DFT results

Within HSEsol, Ru4Co5 (I4/mmm) is found to have a magnetic moment of 1.5 μB/atom.

Gallium on the mercury site (site 1 of 3) in CdHg6SeTe6 (Imm2) (1/12 substitution) was studied in hybrid DFT (HSE06) (remark: doubtful: it includes the strain energy of another functional's geometry), where its substitution energy equals 0.3 eV.